Computed values

Crystal	Case	Theory	Remark	Reaction energy to the adsorbed products relative to the separated reactants (annealed surface) [eV]
Ru (0001), bare	reaction ethanedithiol → C2H5S2* + H* (by S-H scission; ethanedithiol = 1,2-ethanedithiol), supercell area of 1.01 nm²	RPBE//r2SCAN+rVV10	not checked against measurements	-2.30